Computed values

Compound  Space group  Case  Functional  Remark  Result
wurtzite AlN  P63mc  W on Al's site, net spin 0 μB at charge +3 and 1 μB at charge +2  DD-r2SCAN  -  (3+/2+) charge transition level above the VBM 2.03 eV; (3+/2+) charge transition level below the CBM 4.62 eV
NaCl  Fm-3m  in tension along [110], other stresses relaxed  DFT (r2SCAN)  -  ρv² of the slowest elastic wave at 18.1% elongation 3.3 GPa; ρv² of the slowest elastic wave at 20% elongation 2.4 GPa
aqueous cleavage of the Si-P bond of SiH2(OH)-PH2 (a cluster model of phosphorus-doped silicon) by F⁻ with NH4⁺  -  3 extra explicit H2O, [preassociated etchant] = 1 M, associative alternative to the lowest-energy path found  PBE0-D3(BJ)/SMD//B3LYP-D4  this method missed its lab check  Gibbs energy of activation at 25 °C taken as the largest increase from the reactants or any preceding minimum 53.7 kJ mol⁻¹
Ti5Si3  P63/mcm  vacancy-mediated migration of Cd, Ti-site substitutional–vacancy pair, vacancy also on the Ti site  DFT (r2SCAN)  -  μ(Cd) at the transition state 0 Bohr magnetons; saddle-point relaxation volume 6.5 Å³; shortest Cd–Si separation in the transition-state geometry 2.58 angstrom; shortest Cd–Ti separation in the transition-state geometry 2.81 angstrom
amorphous Ga-Zn mixed oxide with a molar Ga-to-Zn ratio of 1:5  -  Ga atom (bonded to 4 O; 2.49 Å from the defect) at an O vacancy holding two H (charge +2; as one H on metal and a hydroxyl; the missing O was bonded to 4 Zn; nearest metals Zn at 1.9 Å, Zn at 2.0 Å, Zn at 2.4 Å, Zn at 2.7 Å and Zn at 3.5 Å)  DFT (r2SCAN)  not checked against measurements; a learned potential made the glass; without the cell's charged background, about 0.2 eV higher per unit of positive charge; with the core hole its sign may differ  ΔEB(Ga 1s, initial state) with respect to the pristine-film Ga average 0.33 eV; initial-state chemical shift of the Ga 1s XPS binding energy from the same atom's defect-free value 0.44 eV
an adlayer of acac on Pt(111)  -  1.69 nm² cell, acac: acetylacetonate  r2SCAN+rVV10//rev-vdW-DF2  not checked against measurements  mean energy of formation per adspecies at a surface density of 0.6 nm⁻², relative to CH4(g), H2O(g) and H2(g) 5.12 eV; mean energy of formation per adspecies at a surface density of 1.2 nm⁻², relative to CH4(g), H2O(g) and H2(g) 5.15 eV; mean energy of formation per adspecies at a surface density of 1.8 nm⁻², relative to CH4(g), H2O(g) and H2(g) 5.14 eV; mean energy of formation per adspecies at a surface density of 2.4 nm⁻², relative to CH4(g), H2O(g) and H2(g) 5.18 eV; mean energy of formation per adspecies at a surface density of 3.0 nm⁻², relative to CH4(g), H2O(g) and H2(g) 5.30 eV; mean energy of formation per adspecies at a surface density of 3.5 nm⁻², relative to CH4(g), H2O(g) and H2(g) 5.61 eV
an O vacancy near the interface of SiO2 on Si(001)  -  0.1 Å into the Si from interface 1, total charge 0, reaction: Si-Si + HF → Si-F + H-Si  HISS  one path at one site in one model; not checked against measurements  ΔEIS vs. neutral site + HF(g) -0.28 eV; saddle-point energy relative to the neutral site and HF at infinite separation 1.39 eV; relative energy of the final state (zero: separated neutral site and HF gas molecule) -0.85 eV
AlP (F-43m) with C on 3.12% of the P sites (7.6×10²⁰ cm⁻³)  -  periodic array of neutral dopants, at the undoped r2SCAN lattice, no spin-orbit coupling  LAK on r2SCAN geometries  the same calculation in HSE06 missed its lab check  optical mass m_opt of the pristine host in the rigid-band approximation (RBA) at equivalent hole doping 0.671 m_0; bare plasma energy for the same number of holes in the rigid bands of the undoped host 1.25 eV
reaction Ir(acac)(CO)2* + O* → Ir(CO)2* + CH3C(O)2CHC(CH3)O* on Ir(100)  -  acac: acetylacetonate  r2SCAN+rVV10//rev-vdW-DF2  the same calculation in rev-vdW-DF2 missed its lab check; only an estimate, as no saddle converged  Ea relative to separately adsorbed reactants 0.95 eV
reaction Al(N(CH3)2)3Cl* → Al(N(CH3)2)2Cl* + N(CH3)2* on Al-terminated D023-ZrAl3(110)  -  -  harmonic transition-state theory on rev-vdW-DF2  this method missed its lab check on barriers  log10 of the forward rate constant in s⁻¹ at 200 °C 9.7; log10 of the forward rate constant in s⁻¹ at 300 °C 10.2; log10 of the forward rate constant in s⁻¹ at 400 °C 10.6; log₁₀(k_−1/s⁻¹), reverse step, per site with θ = 1 for each reacting adsorbate, T = 300 °C -1.3
SiO2/GaN(1-100)  -  Ga atom (bonded to 3 N at 1.86 to 1.88 Å; 0.0 Å from the defect's centre; 1.0 Å into the GaN from the interface) at a Ga dangling bond (backed by three N) (charge +1; 1.0 Å into the GaN from the interface) in a stack  r2SCAN ΔSCF on HSE06 geometries  atoms' shifts narrowly missed their lab check; one small model of the interface  change in the same atom's Ga 2p binding energy on introducing the defect 1.97 eV
N2H4* → NH2NH* + H* on Mo(321) precovered with 1.2 C6H6/nm²  -  supercell area of 1.67 nm²  r2SCAN+rVV10//rev-vdW-DF2  the same calculation in rev-vdW-DF2 missed its lab check on clean surfaces' barriers  intrinsic activation energy of the surface step, from the adsorbed reactant 0.57 eV; transition-state energy relative to the separately adsorbed products 1.88 eV